Relaxed structures from a DFT study of atomic Al adsorbed on Al-terminated Al3Ti(110) precovered with 5.7 Al(CH3) per nm²

They can include metastable forms and reference structures, such as a clean host or a free molecule. Learned potentials proposed many of the starting structures, and made any amorphous part.

A slab (Al74C8H24Ti18), relaxed in rev-vdW-DF2 with the first 48 atoms held:
124
Lattice="10.842 0 0 -2.7105 12.9145 0 0 0 27.5" pbc="T T F"
Al 1.355 2.152 6
Al 4.066 2.152 6
Al 6.776 2.152 6
Al 9.487 2.152 6
Al -1.355 6.457 6
Al 1.355 6.457 6
Al 4.066 6.457 6
Al 6.776 6.457 6
Al -1.355 10.762 6
Al 1.355 10.762 6
Al 4.066 10.762 6
Al 6.776 10.762 6
Al 0 0 7.355
Ti 2.711 0 7.355
Al 5.421 0 7.355
Ti 8.132 0 7.355
Ti 0 4.305 7.355
Al 2.71 4.305 7.355
Ti 5.421 4.305 7.355
Al 8.132 4.305 7.355
Al 0 8.61 7.355
Ti 2.711 8.61 7.355
Al 5.421 8.61 7.355
Ti 8.131 8.61 7.355
Al 1.355 2.152 8.71
Al 4.066 2.152 8.71
Al 6.776 2.152 8.71
Al 9.487 2.152 8.71
Al -1.355 6.457 8.71
Al 1.355 6.457 8.71
Al 4.066 6.457 8.71
Al 6.776 6.457 8.71
Al -1.355 10.762 8.71
Al 1.355 10.762 8.71
Al 4.066 10.762 8.71
Al 6.776 10.762 8.71
Ti 0 0 10.066
Al 2.711 0 10.066
Ti 5.421 0 10.066
Al 8.132 0 10.066
Al 0 4.305 10.066
Ti 2.71 4.305 10.066
Al 5.421 4.305 10.066
Ti 8.132 4.305 10.066
Ti 0 8.61 10.066
Al 2.711 8.61 10.066
Ti 5.421 8.61 10.066
Al 8.131 8.61 10.066
Al 6.776 2.145 11.402
Al 9.505 2.123 11.446
Al 1.362 2.151 11.429
Al 4.064 2.16 11.391
Al -1.355 6.457 11.432
Al 1.361 6.454 11.391
Al 4.066 6.457 11.404
Al 6.771 6.46 11.391
Al -1.373 10.791 11.446
Al 1.356 10.77 11.402
Al 4.068 10.754 11.391
Al 6.77 10.763 11.429
Al 8.142 4.266 12.663
Al -0.01 8.649 12.663
Ti 2.739 0.009 12.75
Ti 0.012 4.314 12.789
Ti 8.12 8.6 12.788
Ti 5.394 12.906 12.75
Al 0.001 0 12.856
Al 5.422 0.001 12.887
Ti 5.441 4.309 12.852
Ti 2.69 8.605 12.853
Al 2.746 4.256 12.959
Al 5.386 8.658 12.96
Al 4.112 2.112 14.03
Al 6.78 2.077 14.04
Al 1.37 6.448 14.002
Al 6.764 6.466 14.003
Al 1.353 10.84 14.039
Al 4.021 10.803 14.03
Al -1.354 6.458 14.103
Al 4.067 6.457 14.057
Al 1.406 2.056 14.162
Al 9.488 2.168 14.207
Al -1.354 10.745 14.207
Al 6.727 10.858 14.163
Al 7.94 4.319 15.253
Al 0.203 8.596 15.253
Al 0.375 4.181 15.409
Al 7.762 8.734 15.409
Al 8.524 0.048 15.571
Al -0.39 12.867 15.57
Al 0.021 1.346 16.425
Al 8.114 11.569 16.426
H 6.461 0.705 17.039
H 1.682 12.23 17.036
H 1.432 5.815 17.088
H 6.701 7.104 17.09
C 7.347 0.068 17.181
C 7.732 4.241 17.226
C 0.892 4.861 17.199
C 7.247 8.054 17.2
C 0.409 8.671 17.226
C 0.785 12.853 17.181
H 3.837 0.962 17.41
H 4.28 11.963 17.404
H 6.675 4.449 17.461
H 1.457 8.428 17.463
H 7.987 3.24 17.602
H 0.188 9.681 17.599
H 1.547 4.154 17.727
H 8.354 4.989 17.738
H -0.24 7.946 17.738
H 6.599 8.764 17.733
H 0.01 5.048 17.831
H 8.131 7.862 17.828
H 7.891 0.432 18.067
H 0.246 12.476 18.064
C -0.06 1.851 18.352
C 8.2 11.062 18.352
H -0.558 2.813 18.534
H -2.121 10.111 18.531
H 0.954 1.907 18.781
H 7.188 10.981 18.779
H 10.23 1.073 18.902
H -2.108 11.851 18.905

A slab (Al74C8H24Ti18), relaxed in rev-vdW-DF2 with the first 48 atoms held:
124
Lattice="10.842 0 0 -2.7105 12.9145 0 0 0 27.5" pbc="T T F"
Al 1.355 2.152 6
Al 4.066 2.152 6
Al 6.776 2.152 6
Al 9.487 2.152 6
Al -1.355 6.457 6
Al 1.355 6.457 6
Al 4.066 6.457 6
Al 6.776 6.457 6
Al -1.355 10.762 6
Al 1.355 10.762 6
Al 4.066 10.762 6
Al 6.776 10.762 6
Al 0 0 7.355
Ti 2.711 0 7.355
Al 5.421 0 7.355
Ti 8.132 0 7.355
Ti 0 4.305 7.355
Al 2.71 4.305 7.355
Ti 5.421 4.305 7.355
Al 8.132 4.305 7.355
Al 0 8.61 7.355
Ti 2.711 8.61 7.355
Al 5.421 8.61 7.355
Ti 8.131 8.61 7.355
Al 1.355 2.152 8.71
Al 4.066 2.152 8.71
Al 6.776 2.152 8.71
Al 9.487 2.152 8.71
Al -1.355 6.457 8.71
Al 1.355 6.457 8.71
Al 4.066 6.457 8.71
Al 6.776 6.457 8.71
Al -1.355 10.762 8.71
Al 1.355 10.762 8.71
Al 4.066 10.762 8.71
Al 6.776 10.762 8.71
Ti 0 0 10.066
Al 2.711 0 10.066
Ti 5.421 0 10.066
Al 8.132 0 10.066
Al 0 4.305 10.066
Ti 2.71 4.305 10.066
Al 5.421 4.305 10.066
Ti 8.132 4.305 10.066
Ti 0 8.61 10.066
Al 2.711 8.61 10.066
Ti 5.421 8.61 10.066
Al 8.131 8.61 10.066
Al 4.07 2.143 11.408
Al 6.782 2.161 11.382
Al 9.486 2.153 11.439
Al 6.786 6.447 11.424
Al 1.348 6.464 11.417
Al 4.066 6.452 11.409
Al 9.481 6.453 11.407
Al -1.359 10.779 11.431
Al 1.359 10.761 11.391
Al 4.064 10.761 11.4
Al 6.782 10.781 11.434
Al 1.344 2.125 11.45
Ti 8.114 0.003 12.741
Al 2.708 4.252 12.666
Al -0.016 8.639 12.679
Al 5.43 8.615 12.676
Ti 0.025 12.903 12.739
Al 0.01 0.026 12.846
Ti 0.003 4.309 12.812
Al 5.433 0.015 12.866
Ti 5.405 4.303 12.851
Ti 2.712 8.61 12.917
Ti 8.122 8.59 12.856
Al 8.113 4.249 12.979
Al 6.748 2.109 14.023
Al -1.341 6.493 14.047
Al 4.061 10.849 14.035
Al 1.377 10.853 14.025
Al 4.08 2.044 14.056
Al 1.39 6.395 14.061
Al 6.777 6.438 14.093
Al 4.093 6.454 14.053
Al -1.319 10.764 14.133
Al 6.746 10.769 14.128
Al 9.445 2.045 14.186
Al 1.386 2.119 14.244
Al 0.335 8.618 15.233
Al 5.257 8.671 15.238
Al 3.015 4.213 15.254
Al -0.322 4.174 15.428
Al -0.414 12.849 15.551
Al 5.811 12.827 15.569
Al 8.125 11.431 16.33
Al -0.017 1.247 16.437
H 6.501 0.636 17.052
H 1.595 12.18 17.088
C 3.051 4.526 17.215
C 5.116 8.461 17.204
C 0.367 8.625 17.214
C 4.616 12.83 17.166
C 0.756 12.889 17.169
H 3.899 0.979 17.313
C -0.755 4.775 17.264
H -0.793 5.875 17.297
H 4.165 11.836 17.326
H 4.158 7.971 17.439
H 4.079 4.809 17.49
H 2.374 5.336 17.522
H 9.1 4.387 17.561
H 5.933 7.839 17.598
H 1.148 7.932 17.566
H -0.597 8.312 17.639
H 0.599 9.634 17.585
H 5.146 9.44 17.703
H 2.78 3.607 17.757
H 8.029 9.39 17.932
H -0.02 4.434 18.006
H 7.886 0.179 18.077
C 8.111 10.479 18.069
H 0.184 12.639 18.077
C 0.025 1.638 18.39
H -1.809 10.682 18.635
H 9.935 2.11 18.735
H 0.864 2.295 18.665
H 7.255 10.807 18.68
H 0.148 0.692 18.942

A slab (Al74C8H24Ti18), relaxed in rev-vdW-DF2 with the first 48 atoms held:
124
Lattice="10.842 0 0 -2.7105 12.9145 0 0 0 27.5" pbc="T T F"
Al 1.355 2.152 6
Al 4.066 2.152 6
Al 6.776 2.152 6
Al 9.487 2.152 6
Al -1.355 6.457 6
Al 1.355 6.457 6
Al 4.066 6.457 6
Al 6.776 6.457 6
Al -1.355 10.762 6
Al 1.355 10.762 6
Al 4.066 10.762 6
Al 6.776 10.762 6
Al 0 0 7.355
Ti 2.711 0 7.355
Al 5.421 0 7.355
Ti 8.132 0 7.355
Ti 0 4.305 7.355
Al 2.71 4.305 7.355
Ti 5.421 4.305 7.355
Al 8.132 4.305 7.355
Al 0 8.61 7.355
Ti 2.711 8.61 7.355
Al 5.421 8.61 7.355
Ti 8.131 8.61 7.355
Al 1.355 2.152 8.71
Al 4.066 2.152 8.71
Al 6.776 2.152 8.71
Al 9.487 2.152 8.71
Al -1.355 6.457 8.71
Al 1.355 6.457 8.71
Al 4.066 6.457 8.71
Al 6.776 6.457 8.71
Al -1.355 10.762 8.71
Al 1.355 10.762 8.71
Al 4.066 10.762 8.71
Al 6.776 10.762 8.71
Ti 0 0 10.066
Al 2.711 0 10.066
Ti 5.421 0 10.066
Al 8.132 0 10.066
Al 0 4.305 10.066
Ti 2.71 4.305 10.066
Al 5.421 4.305 10.066
Ti 8.132 4.305 10.066
Ti 0 8.61 10.066
Al 2.711 8.61 10.066
Ti 5.421 8.61 10.066
Al 8.131 8.61 10.066
Al 4.077 2.146 11.406
Al 6.779 2.151 11.384
Al 9.483 2.15 11.443
Al 1.338 6.47 11.389
Al 4.057 6.467 11.445
Al 6.776 6.457 11.4
Al 9.475 6.452 11.385
Al -1.354 10.769 11.439
Al 1.352 10.757 11.375
Al 4.054 10.763 11.415
Al 6.779 10.772 11.441
Al 1.344 2.131 11.46
Al 2.689 4.296 12.677
Ti 2.664 8.606 12.691
Ti 0.035 12.911 12.731
Al 0.021 0.004 12.847
Ti -0.005 4.324 12.802
Ti 8.112 8.59 12.802
Al 5.386 8.65 12.771
Ti 5.408 12.891 12.766
Ti 5.396 4.305 12.858
Al 2.728 12.845 12.92
Al 8.111 4.242 12.97
Al -0.024 8.64 12.953
Al 4.087 2.049 14.036
Al 6.745 2.084 14.02
Al 6.801 6.424 14.041
Al -1.359 6.495 14.006
Al 1.399 6.485 14.012
Al 1.374 10.755 13.998
Al 4.098 10.716 14.11
Al -1.327 10.764 14.143
Al 9.446 2.042 14.178
Al 1.383 2.167 14.232
Al 4.143 6.596 14.157
Al 6.771 10.761 14.165
Al 3.151 4.301 15.241
Al -0.355 4.188 15.422
Al 2.915 8.645 15.478
Al -0.42 12.888 15.534
Al 5.646 8.595 15.621
Al 5.815 12.823 15.594
Al -0.021 1.3 16.426
Al 8.158 11.483 16.363
H 4.404 0.57 16.957
H 0.786 8.667 16.971
C 3.469 0.019 17.143
H 7.749 7.984 17.08
H 3.768 12.229 17.107
C 3.075 4.387 17.22
C -0.751 4.917 17.219
H -0.614 6.011 17.218
C 6.658 7.946 17.21
C 1.871 8.632 17.168
C 4.645 12.886 17.207
H 6.987 0.998 17.374
H 6.367 6.898 17.392
H 1.026 11.907 17.444
H 9.042 4.706 17.484
H 4.054 4.754 17.57
H 2.3 5.078 17.581
H 2.898 3.39 17.65
H 2.085 7.725 17.756
H 2.131 9.501 17.794
H 2.958 0.492 17.997
H -0.113 4.492 18.006
H 6.393 8.529 18.106
H 5.2 12.582 18.108
H -1.969 9.733 18.158
C 8.416 10.734 18.18
C -0.015 1.747 18.367
H 0.806 2.425 18.642
H 9.879 2.215 18.672
H 7.475 10.668 18.747
H -1.742 11.399 18.731
H 0.104 0.82 18.95

A slab (Al74C8H24Ti18), relaxed in rev-vdW-DF2 with the first 48 atoms held:
124
Lattice="10.842 0 0 -2.7105 12.9145 0 0 0 27.5" pbc="T T F"
Al 1.355 2.152 6
Al 4.066 2.152 6
Al 6.776 2.152 6
Al 9.487 2.152 6
Al -1.355 6.457 6
Al 1.355 6.457 6
Al 4.066 6.457 6
Al 6.776 6.457 6
Al -1.355 10.762 6
Al 1.355 10.762 6
Al 4.066 10.762 6
Al 6.776 10.762 6
Al 0 0 7.355
Ti 2.711 0 7.355
Al 5.421 0 7.355
Ti 8.132 0 7.355
Ti 0 4.305 7.355
Al 2.71 4.305 7.355
Ti 5.421 4.305 7.355
Al 8.132 4.305 7.355
Al 0 8.61 7.355
Ti 2.711 8.61 7.355
Al 5.421 8.61 7.355
Ti 8.131 8.61 7.355
Al 1.355 2.152 8.71
Al 4.066 2.152 8.71
Al 6.776 2.152 8.71
Al 9.487 2.152 8.71
Al -1.355 6.457 8.71
Al 1.355 6.457 8.71
Al 4.066 6.457 8.71
Al 6.776 6.457 8.71
Al -1.355 10.762 8.71
Al 1.355 10.762 8.71
Al 4.066 10.762 8.71
Al 6.776 10.762 8.71
Ti 0 0 10.066
Al 2.711 0 10.066
Ti 5.421 0 10.066
Al 8.132 0 10.066
Al 0 4.305 10.066
Ti 2.71 4.305 10.066
Al 5.421 4.305 10.066
Ti 8.132 4.305 10.066
Ti 0 8.61 10.066
Al 2.711 8.61 10.066
Ti 5.421 8.61 10.066
Al 8.131 8.61 10.066
Al 4.071 2.143 11.408
Al 6.782 2.161 11.382
Al 9.486 2.154 11.439
Al 6.786 6.447 11.424
Al 1.349 6.464 11.417
Al 4.066 6.452 11.408
Al 9.481 6.453 11.408
Al -1.358 10.779 11.431
Al 1.359 10.761 11.391
Al 4.064 10.761 11.4
Al 6.782 10.782 11.434
Al 1.345 2.125 11.45
Ti 8.115 0.003 12.742
Al 2.707 4.251 12.666
Al -0.015 8.638 12.679
Al 5.431 8.615 12.676
Ti 0.025 12.904 12.739
Al 0.01 0.027 12.846
Ti 0.002 4.309 12.812
Al 5.434 0.015 12.865
Ti 5.405 4.303 12.851
Ti 2.712 8.61 12.917
Ti 8.123 8.59 12.855
Al 8.113 4.25 12.978
Al 6.749 2.109 14.022
Al -1.34 6.492 14.049
Al 4.061 10.849 14.035
Al 1.378 10.853 14.023
Al 4.081 2.043 14.056
Al 1.391 6.395 14.061
Al 6.778 6.438 14.093
Al 4.094 6.455 14.052
Al -1.318 10.764 14.132
Al 6.746 10.769 14.128
Al 9.446 2.047 14.188
Al 1.388 2.119 14.244
Al 0.336 8.617 15.233
Al 5.255 8.672 15.238
Al 3.026 4.213 15.253
Al -0.308 4.172 15.43
Al -0.413 12.848 15.55
Al 5.814 12.827 15.569
Al 8.127 11.428 16.329
Al -0.015 1.245 16.438
H 6.546 0.683 17.084
H 1.625 12.213 17.063
C 3.062 4.523 17.214
C 5.125 8.46 17.204
C 0.385 8.642 17.214
C 4.624 12.833 17.169
C 0.761 12.889 17.164
H 3.868 0.99 17.332
C -0.717 4.775 17.27
H -0.727 5.876 17.308
H 4.124 11.858 17.298
H 4.214 7.89 17.443
H 4.1 4.769 17.493
H 2.414 5.358 17.519
H 9.129 4.412 17.571
H 5.993 7.915 17.603
H 1.205 7.993 17.561
H 0.569 9.664 17.576
H -0.556 8.282 17.653
H 5.07 9.442 17.697
H 2.757 3.616 17.756
H 8.083 9.383 17.926
H 0.012 4.413 18.008
H 7.908 0.122 18.087
C 8.116 10.474 18.066
H 0.203 12.596 18.068
C 0.022 1.627 18.393
H 9.939 2.115 18.735
H 0.872 2.266 18.677
H -1.825 10.713 18.651
H 7.235 10.764 18.661
H 0.124 0.676 18.942

A slab (Al75C8H24Ti18), relaxed in rev-vdW-DF2 with the first 48 atoms held:
125
Lattice="10.842 0 0 -2.7105 12.9145 0 0 0 25" pbc="T T F"
Al 1.355 2.152 6
Al 4.066 2.152 6
Al 6.776 2.152 6
Al 9.487 2.152 6
Al -1.355 6.457 6
Al 1.355 6.457 6
Al 4.066 6.457 6
Al 6.776 6.457 6
Al -1.355 10.762 6
Al 1.355 10.762 6
Al 4.066 10.762 6
Al 6.776 10.762 6
Al 0 0 7.355
Ti 2.711 0 7.355
Al 5.421 0 7.355
Ti 8.132 0 7.355
Ti 0 4.305 7.355
Al 2.71 4.305 7.355
Ti 5.421 4.305 7.355
Al 8.132 4.305 7.355
Al 0 8.61 7.355
Ti 2.711 8.61 7.355
Al 5.421 8.61 7.355
Ti 8.131 8.61 7.355
Al 1.355 2.152 8.71
Al 4.066 2.152 8.71
Al 6.776 2.152 8.71
Al 9.487 2.152 8.71
Al -1.355 6.457 8.71
Al 1.355 6.457 8.71
Al 4.066 6.457 8.71
Al 6.776 6.457 8.71
Al -1.355 10.762 8.71
Al 1.355 10.762 8.71
Al 4.066 10.762 8.71
Al 6.776 10.762 8.71
Ti 0 0 10.066
Al 2.711 0 10.066
Ti 5.421 0 10.066
Al 8.132 0 10.066
Al 0 4.305 10.066
Ti 2.71 4.305 10.066
Al 5.421 4.305 10.066
Ti 8.132 4.305 10.066
Ti 0 8.61 10.066
Al 2.711 8.61 10.066
Ti 5.421 8.61 10.066
Al 8.131 8.61 10.066
Al 1.359 2.147 11.424
Al 4.077 2.15 11.416
Al 9.489 2.148 11.425
Al 6.778 2.15 11.402
Al -1.352 6.459 11.396
Al 1.349 6.456 11.403
Al 4.069 6.475 11.439
Al 6.773 6.473 11.433
Al 6.769 10.738 11.439
Al -1.344 10.755 11.41
Al 1.359 10.769 11.376
Al 4.067 10.759 11.444
Al 2.728 4.315 12.689
Al 8.121 4.333 12.681
Al -2.688 12.849 12.683
Ti 2.744 0.014 12.76
Ti 2.682 8.611 12.754
Al 5.416 8.627 12.846
Ti 8.149 8.61 12.752
Ti 5.425 12.909 12.805
Ti 0.003 4.293 12.939
Ti 5.422 4.292 12.853
Al -0.007 8.652 12.898
Al 2.722 12.868 12.932
Al 6.788 2.173 14.047
Al 1.33 6.548 14.036
Al -1.341 6.551 14.031
Al 1.341 10.724 13.997
Al 1.334 2.073 14.105
Al 9.503 2.078 14.092
Al 4.075 2.165 14.072
Al 4.018 6.449 14.147
Al 6.803 6.458 14.139
Al -1.38 10.729 14.082
Al 4.029 10.687 14.209
Al 6.78 10.692 14.218
Al 8.457 4.312 15.243
Al 2.378 4.318 15.251
Al 8.086 12.835 15.38
Al 5.189 12.808 15.484
Al 0.047 12.853 15.463
Al 3.118 8.53 15.583
Al 7.708 8.529 15.568
Al 5.408 7.121 16.341
Al 5.417 9.854 16.447
H -0.985 8.082 16.998
H 6.58 1.356 17.145
H 1.134 9.332 17.07
C 2.388 4.225 17.23
C 8.487 4.296 17.223
C 1.911 8.558 17.171
C 8.89 8.578 17.174
C 7.316 0.544 17.27
H 1.399 7.59 17.303
H 1.818 12.691 17.332
C 0.723 12.799 17.318
H -1.743 9.623 17.46
H 1.474 3.705 17.558
H 3.259 3.663 17.599
H 9.346 3.691 17.554
H 7.57 3.856 17.64
H 8.6 5.317 17.616
H 2.405 5.23 17.676
H 8.174 0.952 17.826
H 3.17 0.804 17.863
H 5.374 5.076 17.94
H 0.287 11.945 17.86
H 4.146 12.669 17.88
H 8.406 8.09 18.035
C 5.415 6.167 18.079
H 2.477 8.764 18.093
C 5.533 10.307 18.383
H 6.165 11.188 18.57
H 6.326 6.401 18.652
H 4.545 6.464 18.686
H 4.539 10.499 18.817
H 5.976 9.455 18.922

A slab (Al75C8H24Ti18), relaxed in rev-vdW-DF2 with the first 48 atoms held:
125
Lattice="10.842 0 0 -2.7105 12.9145 0 0 0 25" pbc="T T F"
Al 1.355 2.152 6
Al 4.066 2.152 6
Al 6.776 2.152 6
Al 9.487 2.152 6
Al -1.355 6.457 6
Al 1.355 6.457 6
Al 4.066 6.457 6
Al 6.776 6.457 6
Al -1.355 10.762 6
Al 1.355 10.762 6
Al 4.066 10.762 6
Al 6.776 10.762 6
Al 0 0 7.355
Ti 2.711 0 7.355
Al 5.421 0 7.355
Ti 8.132 0 7.355
Ti 0 4.305 7.355
Al 2.71 4.305 7.355
Ti 5.421 4.305 7.355
Al 8.132 4.305 7.355
Al 0 8.61 7.355
Ti 2.711 8.61 7.355
Al 5.421 8.61 7.355
Ti 8.131 8.61 7.355
Al 1.355 2.152 8.71
Al 4.066 2.152 8.71
Al 6.776 2.152 8.71
Al 9.487 2.152 8.71
Al -1.355 6.457 8.71
Al 1.355 6.457 8.71
Al 4.066 6.457 8.71
Al 6.776 6.457 8.71
Al -1.355 10.762 8.71
Al 1.355 10.762 8.71
Al 4.066 10.762 8.71
Al 6.776 10.762 8.71
Ti 0 0 10.066
Al 2.711 0 10.066
Ti 5.421 0 10.066
Al 8.132 0 10.066
Al 0 4.305 10.066
Ti 2.71 4.305 10.066
Al 5.421 4.305 10.066
Ti 8.132 4.305 10.066
Ti 0 8.61 10.066
Al 2.711 8.61 10.066
Ti 5.421 8.61 10.066
Al 8.131 8.61 10.066
Al 6.777 2.14 11.382
Al 1.366 2.161 11.416
Al 4.069 2.156 11.369
Al 9.49 2.154 11.42
Al -1.352 6.468 11.405
Al 1.352 6.453 11.395
Al 4.059 6.458 11.438
Al 6.765 6.479 11.445
Al 6.776 10.741 11.435
Al -1.345 10.759 11.415
Al 1.362 10.768 11.381
Al 4.076 10.754 11.441
Al 8.125 4.35 12.661
Al -2.673 12.888 12.677
Ti 2.747 0.017 12.766
Ti 8.151 0.005 12.791
Ti 5.418 4.279 12.8
Ti 2.68 8.613 12.764
Ti 8.152 8.614 12.754
Ti -0.019 4.298 12.868
Al -0.001 8.633 12.909
Al 5.421 8.599 12.858
Al 2.735 12.868 12.928
Al 2.688 4.338 12.997
Al 4.084 2.121 13.963
Al 6.814 2.178 14
Al -1.356 6.547 14.045
Al 1.309 6.498 14.033
Al 1.345 10.723 14.004
Al 1.343 2.142 14.101
Al 9.521 2.097 14.083
Al -1.384 10.723 14.082
Al 6.763 6.435 14.215
Al 3.992 6.554 14.176
Al 4.044 10.729 14.187
Al 6.774 10.708 14.183
Al 8.441 4.305 15.247
Al 5.016 4.439 15.413
Al 8.068 12.852 15.358
Al -0.003 12.828 15.474
Al 5.182 12.846 15.468
Al 7.695 8.564 15.56
Al 3.073 8.651 15.613
Al 5.359 7.248 16.439
Al 5.414 9.942 16.428
H 0.922 9.19 16.99
H 6.557 1.452 17.076
H 4.461 2.591 17.127
H -1.08 7.976 17.053
C 7.264 0.62 17.226
C 4.531 3.689 17.181
C 8.493 4.307 17.23
C 1.859 8.649 17.191
C 8.834 8.551 17.198
C 0.686 12.727 17.321
H 1.786 12.737 17.335
H 9.455 3.865 17.537
H 3.546 4.078 17.489
H 1.595 7.616 17.476
H -1.725 9.58 17.477
H 8.438 5.337 17.612
H 7.683 3.712 17.674
H 8.114 1.006 17.811
H 0.347 11.792 17.795
H 4.052 12.761 17.823
H 3.034 0.653 17.934
H 5.253 3.947 17.968
H 8.29 8.114 18.051
H 2.347 9.118 18.061
C 5.651 10.528 18.319
C 5.382 6.728 18.364
H 6.144 11.507 18.404
H 6.183 6.013 18.601
H 4.423 6.281 18.666
H 6.287 9.79 18.834
H 4.691 10.58 18.857
H 5.539 7.628 18.979

A slab (Al75C8H24Ti18), relaxed in rev-vdW-DF2 with the first 48 atoms held:
125
Lattice="10.842 0 0 -2.7105 12.9145 0 0 0 25" pbc="T T F"
Al 1.355 2.152 6
Al 4.066 2.152 6
Al 6.776 2.152 6
Al 9.487 2.152 6
Al -1.355 6.457 6
Al 1.355 6.457 6
Al 4.066 6.457 6
Al 6.776 6.457 6
Al -1.355 10.762 6
Al 1.355 10.762 6
Al 4.066 10.762 6
Al 6.776 10.762 6
Al 0 0 7.355
Ti 2.711 0 7.355
Al 5.421 0 7.355
Ti 8.132 0 7.355
Ti 0 4.305 7.355
Al 2.71 4.305 7.355
Ti 5.421 4.305 7.355
Al 8.132 4.305 7.355
Al 0 8.61 7.355
Ti 2.711 8.61 7.355
Al 5.421 8.61 7.355
Ti 8.131 8.61 7.355
Al 1.355 2.152 8.71
Al 4.066 2.152 8.71
Al 6.776 2.152 8.71
Al 9.487 2.152 8.71
Al -1.355 6.457 8.71
Al 1.355 6.457 8.71
Al 4.066 6.457 8.71
Al 6.776 6.457 8.71
Al -1.355 10.762 8.71
Al 1.355 10.762 8.71
Al 4.066 10.762 8.71
Al 6.776 10.762 8.71
Ti 0 0 10.066
Al 2.711 0 10.066
Ti 5.421 0 10.066
Al 8.132 0 10.066
Al 0 4.305 10.066
Ti 2.71 4.305 10.066
Al 5.421 4.305 10.066
Ti 8.132 4.305 10.066
Ti 0 8.61 10.066
Al 2.711 8.61 10.066
Ti 5.421 8.61 10.066
Al 8.131 8.61 10.066
Al 4.072 2.149 11.382
Al 6.775 2.145 11.386
Al 9.487 2.145 11.439
Al 1.36 2.155 11.414
Al -1.356 6.463 11.372
Al 1.348 6.464 11.376
Al 6.775 6.464 11.449
Al 6.766 10.739 11.42
Al -1.346 10.763 11.397
Al 1.36 10.78 11.375
Al 4.065 10.75 11.432
Al 4.069 6.467 11.454
Ti 2.736 0.007 12.745
Ti 2.687 8.618 12.733
Ti 8.141 8.63 12.743
Al 8.146 12.841 12.695
Al 2.732 4.327 12.801
Ti 5.424 4.293 12.798
Al 8.107 4.331 12.814
Ti 5.413 12.901 12.777
Al 5.407 8.57 12.861
Al -0.005 8.701 12.865
Ti -0.004 4.3 12.981
Al 2.728 12.885 12.956
Al 6.791 2.123 14.024
Al 4.077 2.152 13.994
Al 1.34 6.648 13.977
Al -1.356 6.659 13.967
Al 1.363 10.729 14.004
Al 1.348 1.972 14.074
Al 9.461 1.964 14.12
Al -1.356 10.738 14.082
Al 6.793 10.731 14.125
Al 4.05 10.775 14.136
Al 4.022 6.493 14.232
Al 6.802 6.503 14.218
Al 1.535 4.312 15.292
Al 9.383 4.34 15.303
Al 5.444 4.454 15.441
Al 8.121 12.825 15.417
Al 0.075 12.844 15.457
Al 3.15 8.692 15.57
Al 7.72 8.665 15.575
Al 5.433 10.076 16.338
Al 5.423 7.327 16.448
H -0.944 8.17 16.939
H 1.11 9.341 17.066
C 5.449 3.597 17.229
C 1.956 4.474 17.223
C 8.982 4.58 17.226
C 1.947 8.632 17.161
C 8.922 8.627 17.166
H 2 12.879 17.169
H 6.31 2.911 17.29
H 4.537 2.984 17.321
H 1.519 7.625 17.296
C 0.902 12.831 17.252
H 7.913 4.746 17.416
H 2.912 4.986 17.398
H -1.733 9.65 17.531
H 9.527 5.464 17.595
H 1.989 3.487 17.709
H 1.162 5.066 17.706
H 9.307 3.7 17.803
H 0.641 11.907 17.791
H 5.324 12.189 17.821
H 3.274 0.77 17.86
H 8.458 8.059 17.988
C 5.398 11.109 18.03
H 5.49 4.281 18.086
H 2.501 8.883 18.08
C 5.422 6.963 18.41
H 4.53 10.827 18.647
H 6.309 10.94 18.623
H 4.531 6.399 18.726
H 6.316 6.402 18.726
H 5.421 7.92 18.955
